First-principles data

Formula & System & Theory & Result \\
\hline
the first transition state in the aqueous cleavage of the Si-O bond of Si(OH)3-OB(OH)2 (a cluster model of borosilicate glass) by H2PO4⁻ & 3 further explicit waters, etchant at 1 mol/L, associative path; at this point: Si-O forms & B3LYP-D4/C-PCM & r(Si–O_leaving) 1.689 Å; magnitude of the imaginary frequency ν‡ 124 cm^-1; Si···O distance for the bond being formed 2.231 Å; entering group–reaction centre–leaving group angle 175 deg \\
second intermediate formed when F⁻ cleaves the Si-O bond of Si(OSiH3)F2-OSiH3 (cluster model of SiO2) in water & 2 further explicit waters, etchant at 1 mol/L, associative path; at this point: adduct & B3LYP-D4/C-PCM & r(Si–O_leaving) 1.745 Å \\
aqueous-phase TS2 for Si-O bond dissociation of the organosilicate low-k dielectric cluster Si(OSiH3)(CH3)2-OSiH3 by H2F3⁻ & 3 further explicit waters, etchant at 1 mol/L, associative path; at this point: Si-O breaks & B3LYP-D4/C-PCM & r(Si–O_leaving) 2.296 Å; magnitude of the imaginary frequency ν‡ 76 cm^-1 \\
second transition state in the aqueous cleavage of the Si-O bond of Si(NH2)2(OH)-OSiH3 (a cluster model of silicon oxynitride) by two HF & 3 further explicit waters, etchant at 1 mol/L, its parts already together, associative path; at this point: 2 H transfers & B3LYP-D4/C-PCM & r(Si–O_leaving) 1.656 Å; magnitude of the imaginary frequency ν‡ 944 cm^-1 \\
the first transition state in the aqueous cleavage of the Si-O bond of Si(CH2CH2CF3)(OH)2-OSiH3 (a cluster model of a low-k film or a silane's monolayer) by OH⁻ & 3 further explicit waters, etchant at 1 mol/L, associative path; at this point: Si-O forms & B3LYP-D4/C-PCM & r(Si–O_leaving) 1.682 Å; magnitude of the imaginary frequency ν‡ 172 cm^-1; Si···O distance for the bond being formed 2.396 Å; entering group–reaction centre–leaving group angle 175 deg \\
second TS in the aqueous Si-O bond-breaking reaction between H3PO4 and the Si(OH)2F-OSiH3 cluster model of SiO2 & 4 further explicit waters, etchant at 1 mol/L, associative path; at this point: Si-O breaks and H transfer & B3LYP-D4/C-PCM & r(Si–O_leaving) 2.286 Å; magnitude of the imaginary frequency ν‡ 160 cm^-1 \\
the third transition state in the aqueous cleavage of the Si-O bond of SiF3-OSiH3 (a cluster model of SiO2) by F⁻ & 1 further explicit water, etchant at 1 mol/L, associative path; at this point: H transfer & B3LYP-D4/C-PCM & r(Si–O_leaving) 1.931 Å; magnitude of the imaginary frequency ν‡ 1196 cm^-1 \\
intermediate in the aqueous cleavage of the Si-O bond of Si(CH3)2-O in the ring Si(CH3)2O(SiH2O) (a cluster model of a low-k organosilicate) by HF2⁻ & 3 further explicit waters, etchant at 1 mol/L, associative path; at this point: adduct & B3LYP-D4/C-PCM & r(Si–O_leaving) 1.746 Å; Si–F distance to the incoming group 1.794 Å; angle θ between the newly formed bond and the bond to the leaving group (LG) 87 deg \\
the intermediate in the aqueous cleavage of the Si-O bond of Si(OH)2F-OSi(OH)3 (a cluster model of SiO2) by HF2⁻ & 4 further explicit waters, etchant at 1 mol/L, associative path; at this point: adduct & B3LYP-D4/C-PCM & r(Si–O_leaving) 1.658 Å \\
first intermediate on the neutral-water route for aqueous cleavage of the Si–O bond of Si(OSiH3)(OH)2–OSiH3 (cluster model of SiO2) & 2 further explicit waters, in pure water, associative path; at this point: adduct & B3LYP-D4/C-PCM & r(Si–O_leaving) 1.653 Å \\
transition state 1 of the Si(OSiH3)F2-OSiH3 + OH⁻ reaction in water (Si–O scission, cluster model of SiO2) & 6 further explicit waters, etchant at 1 mol/L, associative path; at this point: Si-O forms and H transfer & B3LYP-D4/C-PCM & r(Si–O_leaving) 1.608 Å; magnitude of the imaginary frequency ν‡ 120 cm^-1; Si···O distance for the bond being formed 2.407 Å; entering group–reaction centre–leaving group angle 82 deg \\
the first transition state in the aqueous cleavage of the Si-O bond of SiF-O at a bridgehead of the cage Si(OSiH2O)3SiH (a cluster model of SiO2) by F⁻ & 3 further explicit waters, etchant at 1 mol/L, associative path; at this point: Si-F forms & B3LYP-D4/C-PCM & r(Si–O_leaving) 1.660 Å; magnitude of the imaginary frequency ν‡ 142 cm^-1; Si···F distance for the bond being formed 2.368 Å; entering group–reaction centre–leaving group angle 177 deg \\
first intermediate in the aqueous cleavage of the Si-O bond of Si(NH2)3-OSiH3 (a cluster model of silicon oxynitride) by HO2⁻ (keeping its O-O bond) & 3 further explicit waters, etchant at 1 mol/L, associative path; at this point: adduct & B3LYP-D4/C-PCM & r(Si–O_leaving) 1.832 Å \\
the third transition state in the aqueous cleavage of the Si-O bond of Si(CH3)(OH)2-OSiH3 (a cluster model of a low-k organosilicate) by HF & 4 further explicit waters, etchant at 1 mol/L, associative path; at this point: Si-O breaks & B3LYP-D4/C-PCM & r(Si–O_leaving) 2.330 Å; magnitude of the imaginary frequency ν‡ 119 cm^-1 \\
the first intermediate in the aqueous cleavage of the Si-O bond of Si(OH)3-OGe(OH)3 (a cluster model of SiGe's oxide) by HF2⁻ with NH4⁺ & 3 further explicit waters, etchant at 1 mol/L, its parts already together, associative path; at this point: adduct & B3LYP-D4/C-PCM & r(Si–O_leaving) 1.786 Å; Si–F distance to the incoming group 1.736 Å; angle θ between the newly formed bond and the bond to the leaving group (LG) 179 deg \\
the first transition state in the aqueous cleavage of the Si-O bond of Si(OH)3-OSn(OH)3 (a cluster model of a silicate of Sn) by OH⁻ & 3 further explicit waters, etchant at 1 mol/L, associative path; at this point: Si-O forms and H transfer & B3LYP-D4/C-PCM & r(Si–O_leaving) 1.727 Å; magnitude of the imaginary frequency ν‡ 554 cm^-1; Si···O distance for the bond being formed 1.896 Å; entering group–reaction centre–leaving group angle 83 deg \\
first intermediate in the aqueous cleavage of the Si-O bond of Si(OH)3-OSiH3 (a cluster model of SiO2) by acid hydrolysis with H3O⁺ & 4 further explicit waters, etchant at 1 mol/L, associative path; at this point: adduct & B3LYP-D4/C-PCM & r(Si–O_leaving) 1.702 Å \\
third transition state in the aqueous cleavage of the Si-O bond of SiF3-OAl(OH)3⁻ (a cluster model of a silicate of Al) by H3PO4 & 3 further explicit waters, etchant at 1 mol/L, associative path; at this point: Si-O forms & B3LYP-D4/C-PCM & r(Si–O_leaving) 1.723 Å; magnitude of the imaginary frequency ν‡ 63 cm^-1; Si···O distance for the bond being formed 3.180 Å; entering group–reaction centre–leaving group angle 74 deg \\
first transition state in the aqueous cleavage of the Si-O bond of SiF-O at a corner of the cube Si8O12, whose other corners bear H (a cluster model of SiO2) by HF & 3 further explicit waters, etchant at 1 mol/L, associative path; at this point: Si-F forms and 2 H transfers & B3LYP-D4/C-PCM & r(Si–O_leaving) 1.626 Å; magnitude of the imaginary frequency ν‡ 185 cm^-1; Si···F distance for the bond being formed 2.174 Å; entering group–reaction centre–leaving group angle 81 deg \\
protolytic elimination of CH3OH from SiH(OCH3)3 + H2 to form SiH2(OCH3)2 in the gas phase & - & ωB97X-D3(BJ) & length of the reacting Si–O bond in the first reactant 1.63 Å; MBO(Si–O) for the reacting bond in the first reactant 1.19; Hirshfeld atomic charge on silicon in reactant 1 0.50 e; length of the reacting H–H bond in the second reactant 0.76 Å; H-H Mayer bond order (reacting bond, second reactant) 1.00 \\
the second transition state in the aqueous cleavage of the Si-O bond of Si(OH)2-O in the ring Si(OH)2O(SiH2O)4 (a cluster model of SiO2) by H2PO4⁻ & 3 further explicit waters, etchant at 1 mol/L, associative path; at this point: Si-O breaks and H transfer & B3LYP-D4/C-PCM & r(Si–O_leaving) 1.953 Å; magnitude of the imaginary frequency ν‡ 707 cm^-1 \\
first TS for cleaving the Si-O bond of an organosilicate low-k cluster, Si(CH3)(OH)2-OSiH3, by aqueous HF2⁻ & no further explicit waters, etchant at 1 mol/L, associative path; at this point: Si-F forms & B3LYP-D4/C-PCM & r(Si–O_leaving) 1.707 Å; magnitude of the imaginary frequency ν‡ 111 cm^-1; Si···F distance for the bond being formed 2.121 Å; entering group–reaction centre–leaving group angle 175 deg \\
fourth transition state in the aqueous cleavage of the Si-O bond of Si(OH)2-O in the ring Si(OH)2O(SiH2O)3 (a cluster model of SiO2) by HF & 3 further explicit waters, etchant at 1 mol/L, associative path; at this point: Si-O breaks & B3LYP-D4/C-PCM & r(Si–O_leaving) 2.160 Å; magnitude of the imaginary frequency ν‡ 90 cm^-1 \\
the second intermediate in the aqueous cleavage of the Si-O bond of Si(OH)2F-OSiH3 (a cluster model of SiO2) by water & 2 further explicit waters, in pure water, associative path; at this point: adduct & B3LYP-D4/C-PCM & r(Si–O_leaving) 1.786 Å \\